{"formula": "tetragonal TiCoAgAl intermetallic", "sg": "P4mm", "case": "Zr_Ti defect, 1-in-8 doping, with -3.6% equibiaxial strain parallel to (001)", "xc": "PBEsol", "lattice constant a [Å]": 2.738, "lattice constant c [Å]": 7.392, "mean distance from the doped site to its 13 nearest neighbours [Å]": 2.813, "change in volume per atom [%]": 0.842}
{"formula": "trigonal platinum disulfide (PtS2)", "sg": "P-3m1", "case": "Cl_S defect, 1-in-18 doping, with -0.8% equibiaxial strain parallel to (0001)", "xc": "PBE+D3(BJ)", "lattice constant a [Å]": 3.555, "lattice constant c [Å]": 4.896, "mean distance from the doped site to its 3 nearest neighbours [Å]": 2.558, "change in volume per atom [%]": 1.408}
{"formula": "monoclinic ordered Hf0.4Ti0.6N", "sg": "C2/m", "case": "O_N defect (site 1 of 3), 1-in-15 replacement", "xc": "PBEsol", "lattice constant a [Å]": 10.19, "lattice constant b [Å]": 3.078, "lattice constant c [Å]": 7.536, "mean distance from the doped site to its 6 nearest neighbours [Å]": 2.261, "change in volume per atom [%]": 0.262}
{"formula": "cubic Nb3W intermetallic", "sg": "Fm-3m", "case": "Mo_W defect, 1-in-8 replacement", "xc": "PBE", "lattice constant a [Å]": 6.539, "mean distance from the doped site to its 8 nearest neighbours [Å]": 2.825, "change in volume per atom [%]": -0.062}
{"formula": "monoclinic gallium aluminum sulfide (GaAlS3)", "sg": "C2/m", "xc": "PBE", "lattice constant a [Å]": 15.53, "lattice constant b [Å]": 3.657, "lattice constant c [Å]": 7.059, "β of the conventional cell [°]": 102.9}
{"formula": "hexagonal tantalum vanadium nitride (TaVN2)", "sg": "P-6", "xc": "PBEsol", "lattice constant a [Å]": 5.040, "lattice constant c [Å]": 5.634, "density [g/cm³]": 10.45, "mean distance to the nearest neighbour [Å]": 1.975, "mean distance from Ta to its 6 nearest neighbours [Å]": 2.127}
{"formula": "monoclinic magnesium zinc oxide (MgZn2O3)", "sg": "Cm", "xc": "r2SCAN", "lattice constant a [Å]": 11.77, "lattice constant b [Å]": 3.259, "lattice constant c [Å]": 7.647}
{"formula": "CaFe2Si4O12", "sg": "C2", "xc": "r2SCAN", "remark": "not the ground state", "lattice constant a [Å]": 9.673, "lattice constant b [Å]": 8.825, "lattice constant c [Å]": 5.280}
{"formula": "rhombohedral Ti2Al5 intermetallic", "sg": "R-3m", "xc": "PBEsol", "lattice constant a [Å]": 2.878, "lattice constant c [Å]": 48.05}
{"formula": "rhombohedral ordered Ga0.5Al0.5N", "sg": "R-3m", "xc": "PBE", "lattice constant a [Å]": 2.951, "lattice constant c [Å]": 14.46, "density [g/cm³]": 5.696, "mean distance to the nearest neighbour [Å]": 2.071, "shortest distance between two atoms [Å]": 2.055}
{"formula": "tetragonal ordered Mg0.5Zn0.5O", "sg": "P4/mmm", "xc": "PBE", "lattice constant a [Å]": 3.040, "lattice constant c [Å]": 4.290, "density [g/cm³]": 5.096, "mean distance to the nearest neighbour [Å]": 2.145, "shortest distance between two atoms [Å]": 2.145}
{"formula": "GeSiO4", "sg": "Cc", "xc": "PBE", "lattice constant a [Å]": 11.64, "lattice constant b [Å]": 8.477, "lattice constant c [Å]": 5.140, "β of the conventional cell [°]": 115.3}
{"formula": "tetragonal lead tin oxide (PbSn5O6)", "sg": "P4mm", "case": "Bi_Sn defect (site 2 of 5), 20% Bi doping", "xc": "rev-vdW-DF2", "lattice constant a [Å]": 3.883, "lattice constant c [Å]": 14.29, "mean distance from the doped site to its 4 nearest neighbours [Å]": 2.279, "change in volume per atom [%]": -2.313}
{"formula": "trigonal TaW3Se4Te4", "sg": "P3m1", "case": "Br_Te defect (site 2 of 4), 1-in-12 replacement", "xc": "r²SCAN+rVV10", "lattice constant a [Å]": 3.451, "lattice constant c [Å]": 27.11, "mean distance from the doped site to its 3 nearest neighbours [Å]": 2.621, "change in volume per atom [%]": -0.810}
{"formula": "trigonal GaAlAsSb", "sg": "P3m1", "case": "O_As defect (next to 4 Al), 25% O doping", "xc": "PBE", "lattice constant a [Å]": 4.252, "lattice constant c [Å]": 13.29, "mean distance from the doped site to its 4 nearest neighbours [Å]": 2.340, "change in volume per atom [%]": -3.088}
{"formula": "trigonal Hg2Zn4Se3Te3", "sg": "P3m1", "xc": "PBEsol", "lattice constant a [Å]": 4.232, "lattice constant c [Å]": 21.00}
{"formula": "beta-antimony tetroxide", "sg": "C2/c", "case": "Se_Sb defect (4-fold site), 1-in-12 replacement", "xc": "PBEsol", "lattice constant a [Å]": 12.17, "lattice constant b [Å]": 4.897, "lattice constant c [Å]": 5.403, "mean distance from the doped site to its 4 nearest neighbours [Å]": 1.896, "change in volume per atom [%]": 1.203}
{"formula": "chalcopyrite copper aluminum ditelluride", "lab value": "a = 5.976, c = 11.8 Å (chalcopyrite, 298 K), density = 5.5 g/cm³ (chalcopyrite)", "xc": "PBE", "lattice constant a [Å]": 6.091, "lattice constant c [Å]": 12.11, "density [g/cm³]": 5.113, "mean distance to the nearest neighbour [Å]": 2.617, "shortest distance between two atoms [Å]": 2.602}
{"formula": "tetragonal RuNiAgAl2 intermetallic", "sg": "I4mm", "xc": "PBE", "lattice constant a [Å]": 3.150, "lattice constant c [Å]": 14.41}
{"formula": "monoclinic ordered MoTe0.5S1.5", "sg": "Cm", "xc": "PBE+D3(BJ)", "lattice constant a [Å]": 25.89, "lattice constant b [Å]": 3.232, "lattice constant c [Å]": 5.559, "density [g/cm³]": 6.066, "mean distance to the nearest neighbour [Å]": 2.450, "β of the conventional cell [°]": 102.0}
{"formula": "orthorhombic ordered In0.75Ga0.25P", "sg": "Amm2", "case": "Se_P defect (next to 2 Ga and 2 In), 12.5% Se doping", "xc": "r2SCAN", "lattice constant a [Å]": 4.189, "lattice constant b [Å]": 8.214, "lattice constant c [Å]": 11.68, "mean distance from the doped site to its 4 nearest neighbours [Å]": 2.662, "change in volume per atom [%]": 3.245}
{"formula": "Y2O2Te", "sg": "I4/mmm", "xc": "PBE", "lattice constant a [Å]": 3.937, "lattice constant c [Å]": 12.51, "density [g/cm³]": 5.777, "mean distance to the nearest neighbour [Å]": 2.489, "mean distance from Te to its 22 nearest neighbours [Å]": 3.699}
{"formula": "hexagonal yttrium silver oxide (YAgO2)", "sg": "P63/mmc", "xc": "PBEsol", "lattice constant a [Å]": 3.488, "lattice constant c [Å]": 12.25}
{"formula": "tetragonal Ag3Al4 intermetallic", "sg": "I4/mmm", "case": "Au_Ag defect (next to 12 Ag), 16.7% Au doping", "xc": "r2SCAN", "lattice constant a [Å]": 2.848, "lattice constant c [Å]": 28.38, "mean distance from the doped site to its 12 nearest neighbours [Å]": 2.921, "change in volume per atom [%]": 0.124}
{"formula": "chalcostibite copper antimony disulfide", "sg": "Pnma", "case": "Zn_Cu defect, 25% Zn doping", "xc": "PBE", "lattice constant a [Å]": 6.207, "lattice constant b [Å]": 3.833, "lattice constant c [Å]": 14.48, "mean distance from the doped site to its 4 nearest neighbours [Å]": 2.367, "change in volume per atom [%]": 1.129}
{"formula": "hexagonal Cs2TiPCl", "sg": "P-6m2", "case": "As_P defect, 1-in-7 replacement", "xc": "r2SCAN", "lattice constant a [Å]": 4.319, "lattice constant c [Å]": 11.64, "mean distance from the doped site to its 3 nearest neighbours [Å]": 2.583, "change in volume per atom [%]": 0.944}
{"formula": "trigonal Hg2Ga2Se3Te", "sg": "P3m1", "case": "Cd_Hg defect (1-fold site), 25% Cd doping", "xc": "PBE+D3(BJ)", "lattice constant a [Å]": 3.762, "lattice constant c [Å]": 16.88, "mean distance from the doped site to its nearest neighbour [Å]": 2.563, "change in volume per atom [%]": -0.173}
{"formula": "GaVC2", "sg": "P1", "case": "Ge substituting for Ga (site 5 of 5), 1 in 10", "xc": "PBEsol", "lattice constant a [Å]": 3.273, "lattice constant b [Å]": 5.580, "lattice constant c [Å]": 13.05, "mean distance from the doped site to its 4 nearest neighbours [Å]": 1.976, "change in volume per atom [%]": -0.244}
{"formula": "monoclinic ordered Zr0.5Ti0.5O2", "sg": "C2/m", "lab value": "Zr0.5Ti0.5O2 (orthorhombic, Pbcn): density = 5.06 g/cm³", "xc": "PBE", "lattice constant a [Å]": 10.99, "lattice constant b [Å]": 3.918, "lattice constant c [Å]": 7.833, "density [g/cm³]": 4.286, "mean distance to the nearest neighbour [Å]": 1.981, "β of the conventional cell [°]": 111.0}
{"formula": "Na2Ag2TeSe", "sg": "P4mm", "xc": "PBEsol", "lattice constant a [Å]": 4.345, "lattice constant c [Å]": 7.311, "density [g/cm³]": 5.635, "mean distance to the nearest neighbour [Å]": 2.882, "mean distance from Ag to its 12 nearest neighbours [Å]": 3.055}
{"formula": "WMoSe2Te2", "sg": "P3m1", "xc": "r²SCAN+D3(BJ)", "lattice constant a [Å]": 3.417, "lattice constant c [Å]": 13.60}
{"formula": "tetragonal cobalt hafnium silicide (Co2HfSi2)", "sg": "I4/mmm", "case": "Fe_Co defect, 25% Fe doping", "xc": "PBEsol", "lattice constant a [Å]": 3.720, "lattice constant c [Å]": 9.415, "mean distance from the doped site to its 4 nearest neighbours [Å]": 2.205, "change in volume per atom [%]": 0.546}